First-principles data

Task: estimate the DFT (PBEsol) result for germanium on the arsenic site in GaIn5As2Sb4 [P1, No. 1] (substitution level 1/6).
Answer: calculated occupied-unoccupied gap 0.000 eV

Task: estimate the HISS result for chlorine on the oxygen site in RuLaBa2O6 [R-3, No. 148] (substitution level 1/18) (remark: not the ground state).
Answer: calculated occupied-unoccupied gap 1.300 eV, net spin magnetization integrated over the cell 8 μB and largest local spin magnetic moment μ_spin 2.019 μB

Task: estimate the HSE06 hybrid DFT result for bromine on the sulfur site in Cd3SSeTe [P63mc, No. 186] (substitution level 1/6).
Answer: calculated occupied-unoccupied gap 0.000 eV

Task: estimate the DFT-LDA result for titanium on the scandium site in ordered Sc0.8Al0.2N [I4/m, No. 87] (substitution level 1/12).
Answer: calculated occupied-unoccupied gap 0.000 eV